Computed values

Crystal; Case; Functional; Remark; Result
a-SiO2 with an OH site density of 4.1 sites/nm²; "bis(ethylcyclopentadienyl)ruthenium adsorbed on a full inhibitor layer of (dimethylamino)dimethyl(3,3,3-trifluoropropyl)silane (bound by SiMe2(C2H4CF3)(NMe2) + H* → SiC5H10F3* + C2H7N; 2.1 per nm²), less one molecule per cell,, surface cell area 1.45 nm²"; transition-state theory on ωB97M-V//r2SCAN+rVV10; "not checked against measurements; one patch of a glass that a learned potential made; the slab has a lower form; with estimated vibrations"; "Arrhenius activation energy of molecular desorption (250 °C) 1.17 eV; log10 of the rate constant of molecular desorption in s⁻¹ (150 °C) 4.3; log10 of the rate constant of molecular desorption in s⁻¹ (250 °C) 7.0; log10 of the rate constant of molecular desorption in s⁻¹ (350 °C) 8.8"
clean (0001) surface of ruthenium; "reaction Ru(tmm)(CO)3 → C7H5O3Ru* + H* (by C-H scission; Ru(tmm)(CO)3 = tricarbonyl(trimethylenemethane)ruthenium) at a full inhibitor layer of diethyl sulfide (bound by Et2S → C2H5S* + C2H5*; 2.5 per nm²), surface cell area 1.57 nm²"; r2SCAN+rVV10; "not checked against measurements; the inhibitors move aside, over an unknown barrier"; reaction energy (from the separated reactants to the adsorbed products) -1.23 eV
amorphous HfO2 with 6.7 OH per nm²; reaction O-H* + Hf(OiPr)4 → O-Hf(OiPr)3* + iPrOH (Hf(OiPr)4 = tetraisopropoxohafnium), 2.39 nm² cell; r2SCAN+rVV10; "this method missed its lab check on barriers; one patch of a glass that a learned potential made"; "activation barrier (from the adsorbed state) 0.78 eV; transition-state energy (relative to the separated reactants) -2.68 eV"
clean TiN(100); "reaction [C6H5N]H* + Ru(EtCp)(NC4H4) → [C6H5N]Ru(NC4H4)* + EtCpH (Ru(EtCp)(NC4H4) = (ethylcyclopentadienyl)(pyrrolyl)ruthenium) at a full inhibitor layer of aniline (bound by aniline → C6H6N* + ½ H2; 4.5 per nm²), less one molecule per cell,, lateral cell area 1.78 nm², under 10 Pa of gas"; transition-state theory on r2SCAN+rVV10; "not checked against measurements; from a constrained structure, not a true saddle; with estimated vibrations"; "log10 of the prefactor of the reaction from the adsorbed state in s⁻¹ (250 °C) 13.1; log10 of the rate constant of the reaction from the adsorbed state in s⁻¹ (250 °C) -16.7"
bare Cu(111); "reaction [C4H9S]* + RuCpEt(CO)2 → Et* + [C4H9S]Ru(C5H5)(CO)2 (RuCpEt(CO)2 = dicarbonyl(cyclopentadienyl)(ethyl)ruthenium) at a full inhibitor layer of butanethiol (bound by BuSH → C4H9S* + ½ H2; 6.1 per nm²), 1.48 nm² cell, gas at 10 Pa"; transition-state theory on optB88-vdW//r2SCAN+rVV10; "not checked against measurements; a surface atom is drawn up, over an unknown barrier; an inhibitor lifts off the surface, over an unknown barrier; from a constrained structure, not a true saddle; the final products' energy is unknown; with estimated vibrations"; "log10 of the net rate per site in s⁻¹, ignoring competing reactions (150 °C) -50.0; log10 of the net rate per site in s⁻¹, ignoring competing reactions (250 °C) -40.8; log10 of the net rate per site in s⁻¹, ignoring competing reactions (350 °C) -34.5"
amorphous Si3N4 with 4.3 NH2 and 4.3 NH per nm²; reaction NH2* + OctPO3H2 → C8H18O3P* + NH3 (OctPO3H2 = octylphosphonic acid), 2.33 nm² cell, gas at 10 Pa; transition-state theory on r2SCAN+rVV10; "not checked against measurements; its edge-sharing tetrahedra may be unusually reactive; one patch of a glass that a learned potential made; other bonds change too; the slab has a lower form"; "log10 of the prefactor of desorption of the gaseous product in s⁻¹ (250 °C) 17.0; log10 of the rate constant of desorption of the gaseous product in s⁻¹ (250 °C) 9.7"
clean (110) surface of tungsten; "reaction [C6H6N]* + WF6 → F* + [C6H6N]WF5* at a full inhibitor layer of aniline (bound by aniline → C6H6N* + ½ H2; 2.7 per nm²), surface cell area 1.48 nm²"; rev-vdW-DF2//r2SCAN+rVV10; "not checked against measurements; from a constrained structure, not a true saddle"; transition-state energy (relative to the separated reactants) 0.26 eV